Simulation summary

| Crystal | System | Method | Remark | Transition-state energy of an earlier step on adsorption (relative to the separated reactants) [eV] |
|---|---|---|---|---|
| non-crystalline Al2O3 with 7.2 surface OH groups per square nanometer | reaction O-H* + Si(nPr)Cl3 → O-Si(nPr)Cl2* + HCl (Si(nPr)Cl3 = trichloro(propyl)silane), lateral cell area: 1.11 nm² | optB88-vdW//r2SCAN+rVV10 | r2SCAN+rVV10 missed its lab check on barriers; a lower path may exist; an adduct forms first, over the path's highest saddle; one patch of a glass that a learned potential made; the slab has a lower form | -0.67 |